Simulation summary

## alpha-quartz germanium dioxide, nitrogen at the oxygen position neighboring nitrogen at the oxygen position (NO–NO), lowest-energy structure taken separately for each charge
DD-r2SCAN results
remark: not checked against measurements
V_rel (q = +1, EF = VBM): -23.8 Å^3
relaxation volume ΔV_rel of the +1 charge state, Fermi energy at the conduction band edge: -16.2 Å^3

## amorphous Ga-Zn oxide (Ga:Zn = 1:2), O atom (neighbours Ga at 1.86 Å (which has 4 O), Zn at 1.95 Å (4 O), Zn at 1.97 Å (4 O), Zn at 2.20 Å (4 O)), defect-free, quenched sample 2, 1 eV broadening, energy scale calibrated to ZnO's measured peak
r2SCAN with a full core hole results
remark: such values missed their lab check; a learned potential made the glass
O K-edge onset energy (σ = 0.25 Mb): 532.50 eV
O K-edge XAS centroid (528–548 eV): 538.97 eV
photon energy of the 1st of 3 absorption maxima at the oxygen K edge: 534.3 eV
hν at the 2nd of 3 O K-edge absorption maxima: 536.5 eV
hν at O K-edge XAS peak 3 of 3: 544.5 eV

## GaN (gallium nitride), zinc at the gallium position neighboring aluminum at the gallium position (ZnGa–AlGa), total spin moment of 1 μB in the 0 charge state and 0 μB in the -1 charge state
HISS results
remark: from an extrapolated curve; such values missed their lab check
lattice relaxation energy in charge state 0, starting from the relaxed structure of charge state -1: 0.67 eV
S (q = 0, from the q = -1 geometry): 22

## zircon (ZrSiO4), interstitial hydrogen atom neighboring aluminum at the silicon position (H(i)–Al(Si)), charge -1, spin 1/2, about C1 symmetry, nucleus: O with 1 Si at 1.60 Å and 2 Zr at 2.19 to 2.20 Å, 2.19 Å from the atom with the most spin
r2SCAN on HSE06 geometries results
remark: this charge is never the stable one; in a test radical the isotropic part was over 25% off the all-electron value
¹⁷O hyperfine coupling (Axx + Ayy + Azz)/3: 1.16 MHz
axial component of the ¹⁷O hyperfine tensor, (A∥ − A_iso)/2: -1.23 MHz

## amorphous phase of La2Si2O7, reaction La-O + CH3OH → La-OCH3 + H-O of one molecule with one La-O bond, breaking one 2.16 Å bond picked so that both TS and product lie low in energy, where the target La has 6 bonds to O and the outgoing O has 3 to La, the breaking one meeting the others at 127° and 138°
r2SCAN+rVV10 results
remark: barely checked against measurements; a learned potential made the glass; other bonds change too; probably about 0.2 eV too low, to judge by coupled cluster on molecules; the search is unsure in glasses with a metal; the attacked bond doesn't fully break
E(TS) − E(free molecule) − E(empty glass): -0.34 eV

## aqueous OH⁻ etching of the Si–O bond of Si(OH)3-OC(O)CH3 (cluster model of deposited SiO2), explicit solvation by 3 further H2O, 1 mol dm⁻³ etchant, associative mechanism as an alternative to the lowest route found
PBE0-D3(BJ)/SMD//B3LYP-D4 results
remark: this method missed its lab check
ΔG‡(25 °C, largest rise from reactants or any earlier minimum): 58.7 kJ/mol

## β-Si3N4(0001) with 6.0 NH2 and 6.0 NH per nm², reaction N-ZrCl(NH2)2* + NH3 → N-Zr(NH2)3* + HCl (co-reactant's ligand exchange; following N-H* + ZrCl4 → N-ZrCl3* + HCl and then N-ZrCl3* + NH3 → N-ZrCl2(NH2)* + HCl and then N-ZrCl2(NH2)* + NH3 → N-ZrCl(NH2)2* + HCl; the grafted Zr is bonded to one N and three NH2 of the surface), 1.50 nm² cell
RPBE//r2SCAN+rVV10 results
remark: not checked against measurements
adsorption energy E_ads of the reactant (negative = exothermic): -0.19 eV
ΔE_rxn (separated reactants → separated products): 1.58 eV
energy of the separated products relative to the separated reactants for the best site identified: 1.55 eV
energy of the adsorbed products relative to the separated reactants, prior to desorption: 0.22 eV
desorption energy E_des of the gaseous product: 1.36 eV

## gaseous SiH3(OPh), name: (phenoxy)silane
G0W0@ωB97X-D3(BJ)//ωB97X-D3(BJ) results
electron binding energy of occupied level 7, numbered downward from the highest with degenerate levels taken together: 12.9 eV
electron binding energy of occupied level 8, numbered downward from the highest with degenerate levels taken together: 13.4 eV
electron binding energy of occupied level 9, numbered downward from the highest with degenerate levels taken together: 14.7 eV
electron binding energy of occupied level 10, numbered downward from the highest with degenerate levels taken together: 14.7 eV
electron binding energy of occupied level 11, numbered downward from the highest with degenerate levels taken together: 15.2 eV
electron binding energy of occupied level 12, numbered downward from the highest with degenerate levels taken together: 16.0 eV

## H at an interstitial site in amorphous In-Sn oxide (In:Sn = 1:1 at. ratio)
HSE06 (relaxed in HSE06) results
remark: a learned potential made the glass; not checked against measurements; the RPA puts such levels lower in energy
site-to-site standard deviation of the charge transition level ε(+1/-1) with the -1 state restricted to the hydride: 0.18 eV

## ZrB2 (zirconium diboride) [P6/mmm, no. 191], rhodium at the zirconium position (RhZr), element-rich limits at μi = μi(pure element) or where a vacancy formation energy reaches zero, other compounds neglected
r2SCAN results
remark: not checked against measurements; may not be converged with the cell's size
solution energy of Rh under Zr-rich conditions, relative to bulk Rh: 4.73 eV
solution energy of Rh under B-rich conditions, relative to bulk Rh: 1.53 eV

## MgO (magnesium oxide), platinum at the magnesium position (PtMg), total spin moment of 1 μB in the +1 charge state and 2 μB in the 0 charge state
r2SCAN results
remark: this method missed its lab check
E(+/0) - E_VBM: 2.56 eV
E_CBM - E(+/0): 3.13 eV

## HfSiO4 [I41/amd], Al on Si's site next to P on Si's site, charge -1, spin 1/2, about C1 symmetry, nucleus: Al with 4 O at 1.72 to 1.73 Å, part of the defect, 3.75 Å from the atom with the most spin
r2SCAN on HSE06 geometries results
remark: this charge is never the stable one
e²qQ/h of ²⁷Al: -9.23 MHz
spin density integrated over the atom's Voronoi cell: 0.000 electrons

## short-circuited W(110)/Hf0.5Zr0.5O2(001)/W(110) capacitor with a polar Pca2_1 film, thickness: 8 cation planes, alloy: ordered, electrodes: bcc W strained to the film, model: abrupt, single-domain, P reference: cubic fluorite, top interface: 100% Sc on the outermost cation sites and 1/2 O removed per site, P direction: top to bottom
TASK on r2SCAN+rVV10 geometries results
remark: the same calculation in HSE06 missed its lab check
Φn (P pointing away from the interface): 2.75 eV
electron Schottky barrier height with polarization pointing toward the interface: 2.40 eV
p-type Schottky barrier with polarisation pointing away from the interface: 2.60 eV
hole barrier height for polarization directed toward the interface: 2.95 eV

## reaction H2* → 2 H* on Al-terminated θ-CuAl2(001) precovered with 4.8 N(CH3)2 per nm², surface cell area 1.46 nm²
r2SCAN+rVV10//rev-vdW-DF2 results
remark: not checked against measurements; the surface itself rearranges; the search may have missed a lower arrangement of the layer
reaction energy with each species adsorbed separately: -0.03 eV

## ordered Mg0.125Zn0.875Se [F-43m, no. 216], arsenic at the zinc position (AsZn), ordered alloy, Wyckoff position 4b, coordinated by 4 Se at an average distance of 2.47 Å
DD-RSH-CAM results
E(2+/+) - E_VBM: 0.57 eV
E_CBM - E(2+/+): 2.63 eV
E(+/0) - E_VBM: 2.12 eV
E_CBM - E(+/0): 1.08 eV
E(0/-) - E_VBM: 2.62 eV
E_CBM - E(0/-): 0.59 eV

## amorphous In-Ga oxide (In:Ga = 2:1), In atom (with a share of the trapped electrons; neighbours O at 2.16, 2.19, 2.26, 2.29 and 2.35 Å; nearest metal In at 2.75 Å; 2.08 Å from the defect) at an O vacancy (charge 0; the missing O was bonded to 4 In; nearest metals In at 1.8 Å, In at 2.1 Å, In at 2.3 Å, In at 2.7 Å and Ga at 3.7 Å)
LAK on r2SCAN geometries results
remark: such values missed their lab check, which had only other elements; a learned potential made the glass
¹¹⁵In NMR quadrupolar coupling parameter C_Q: -250 MHz
asymmetry ηQ of the quadrupole coupling tensor: 0.33

## cubic diamond (carbon), magnesium on a lattice site neighboring germanium on a lattice site (MgC–GeC), total spin moment of 1 μB in the -1 charge state and 0 μB in the -2 charge state
DD-r2SCAN results
remark: it has rearranged away from the named sites; the pair isn't bound at some charges; such values missed their lab check
PL FWHM (0 K, hole capture, initial charge -2): 0.34 eV

## fluorinated m-ZrO2(-111) with 18.0 F/nm², ligand transfer F* + HBr → Br* + HF, which hands Br to a top Zr atom (originally bonded to 5 F and 3 O), 1.33 nm² surface cell
ωB97M-V//r2SCAN+rVV10 results
remark: not checked against measurements; the ligand ends on another atom; the starting site has a lower form; the surface is metastable, as it has a lower form
E(separated products) − E(most strongly bound state found): 0.75 eV

## uncovered (0001) face of titanium, O atom (bonded to 3 Ti of the surface; one of 2 alike) of reacted RuO4 (split into ORu (on Ti) and 3 × O (on Ti)), adsorbed at a surface density of 0.84 × 10¹⁴ per cm²
r2SCAN+rVV10 results
remark: other products may be lower
shortest O–Ti bond length to the surface: 1.91 Å
maximum O–Ti bond distance to the substrate: 1.93 Å
z − z(top heavy atom of the adsorbate-free surface): 1.1 Å

## zinc-blende silicon carbide, copper at the silicon position (CuSi), 3C polytype, charge +1, spin 1, about C3v symmetry, nucleus: Si with 4 C at 1.87 to 1.90 Å, 3.13 Å from the atom with the most spin, mean of 3 alike
DD-PBE0 on HSE06 geometries results
remark: the isotropic part lacks core polarization
Si-29 contact hyperfine constant: -2.28 MHz
A_dip(²⁹Si) (A∥ = A_iso + 2A_dip): -0.50 MHz

## amorphous In-Zn oxide (In:Zn = 5:1), H atom (of a hydroxyl; nearest O at 0.969 and 2.55 Å; its O has Zn at 2.17 Å (which has 5 O), In at 2.19 Å (5 O), In at 2.34 Å (6 O)) at interstitial H (charge +1; as a hydroxyl; nearest metals Zn at 2.5 Å, In at 2.6 Å, In at 2.6 Å, In at 3.0 Å and Zn at 3.2 Å)
r2SCAN results
remark: such values missed their lab check, which had only other elements; a learned potential made the glass
²H C_Q: 0.299 MHz
asymmetry ηQ of the quadrupole coupling tensor: 0.03

## α-quartz SiO2(0001) with 9.7 geminal silanols per nm², C atom (in a molecule with no bond to the surface; bonded to H, O and 2 C) of intact adsorbed iPrOH, coverage 0.70 per nm²
PBEsol ΔSCF on r2SCAN+rVV10 geometries results
remark: its lab check passed, but had no case like this
C 1s BE (vs. E_vac of the adsorbate-free surface, one-point calibration to experiment): 292.05 eV

## amorphous GeSe, reaction Ge-Se + H2O → Ge-OH + H-Se of one molecule with one Ge-Se bond, at one 2.52 Å bond picked for a low transition state, with the attacked Ge bonded to 3 Se, and the leaving Se to 2 Ge at an angle of 89° to the bond
r2SCAN on r2SCAN+rVV10 geometries results
remark: the same calculation in r2SCAN+rVV10 missed its lab check on reaction energies; a learned potential made the glass; the attacked bond doesn't fully break
reaction energy ΔE referenced to the isolated molecule and the bare glass, negative if favorable: 0.47 eV

## the reaction Hf(N(CH3)2)4(NH2)* → Hf(N(CH3)2)4* + NH2* on Hf/N-terminated HfN(100)
rev-vdW-DF2 results
remark: this method puts whole depositions too far uphill
reaction energy with each species adsorbed separately: 0.62 eV

## bare amorphous Al2O3, one impact of a neutral 35 eV Ar atom, incident along the normal, aimed at a point 0.1 Å from the middle of the widest gap between the top atoms, on a line that passes 0.60 Å from O 1.6 Å below the top and 1.78 Å from Al 1.7 Å below the top, slab at 0 K, at the moment of the greatest force on the projectile
r2SCAN molecular dynamics results
remark: one trajectory, not a mean; a learned potential made the glass
force F exerted on the projectile: 28.5 eV/Å
projectile–nearest O distance: 1.59 Å
depth of the projectile relative to the highest host atom (positive below, negative above): 0.41 Å
projectile kinetic energy Ek: 19.57 eV

## amorphous phase of Hf2Si2O5N2, reaction Si-O + HBr → Si-Br + H-O of one molecule with one Si-O bond, for one representative 1.67 Å Si–O bond, attacked Si coordinated by 2 O and 2 N, leaving O by 2 Si, Si–O–Si angle 129°
rev-vdW-DF2 on r2SCAN+rVV10 geometries results
remark: barely checked against measurements; a learned potential made the glass; other bonds change too; probably about 0.2 eV too low, to judge by coupled cluster on molecules; the search is unsure in glasses with a metal; the highest of 2 saddles
E(TS) − E(free molecule) − E(empty glass): 2.12 eV

## oxygen vacancy with incorporated hydrogen near the interface between amorphous ZrO2 and the amorphous Al2O3 beneath it, z = 1.8 Å into amorphous ZrO2, with z = 0 at interface 1
r2SCAN results
remark: one site in one model; a lower structure may be missing; the passivant doesn't stay bonded at the defect; its depth differs with its charge; not checked against measurements
Eb (positive if bound) vs. interstitial H 5.8 Å into amorphous ZrO2, EF at the valence band maximum of amorphous ZrO2: -1.05 eV
Eb(H) referenced to H interstitial 5.8 Å inside a-ZrO2, bound > 0, EF = midgap of a-ZrO2: -1.05 eV

## ordered Hf0.5Zr0.5O2 [P21, no. 4], erbium at the hafnium position (ErHf), chemically ordered alloy, elemental reservoirs (Δμi = 0 for all species)
rev-vdW-DF2 with HSE06 band edges results
remark: the guest's 4f shell is frozen; not checked against measurements
defect formation energy E^f for a mid-gap Fermi level: 0.66 eV
equilibrium charge state for a mid-gap Fermi level: -1 e

## amorphous indium gallium zinc oxide with an atomic ratio of In:Ga:Zn = 4:1:1, O atom (bonded to 2 In and 1 Ga; 3.52 Å from the defect) at an O vacancy holding two H (charge 0; as two H on metals; the missing O was bonded to 3 In; nearest metals In at 2.1 Å, In at 2.2 Å, In at 2.2 Å, In at 3.0 Å and In at 3.4 Å)
r2SCAN results
remark: such values missed their lab check; a learned potential made the glass
nuclear quadrupole coupling constant C_Q of ¹⁷O: 4.10 MHz
asymmetry ηQ of the quadrupole coupling tensor: 0.56

## Ge4Se3S [P-1], Li on Ge's site, an ordered alloy, on the 2i site with 1 S + 2 Se neighbours at a mean 2.53 Å, in the growth that favours it most, with chemical potentials relative to the elements of -2.18 eV for Li and 0 eV for Ge
r2SCAN+rVV10 with HSE06 band edges + a hydrogenic model with r2SCAN's band mass results
remark: not checked against measurements
formation energy at the VBM for charge state 0: 1.02 eV

## W(110)-(2×1)-O (0.5 ML, threefold hollow sites) after adsorption of 7.1 F atoms/nm², 1.13 nm² surface cell
r2SCAN+rVV10 results
remark: a rebuilt layer, which a real surface needn't reach
number of severed backbonds in the slab cell: 2

## the aqueous cleavage of the Si-N bond of Si(NHSiH3)F2-NHSiH3 (a cluster model of silicon nitride) by two HF, 3 further explicit waters, etchant at 1 mol/L, its parts already together, an alternative to the lowest path found, associative path
ωB97M-V/C-PCM//B3LYP-D4 results
remark: this method missed its lab check; rough, as a constrained structure stands in for a saddle; ωB97M-V's Si-N barriers are far below those from measured etch rates
ΔG‡(25 °C, largest rise from reactants or any earlier minimum): 57.4 kJ/mol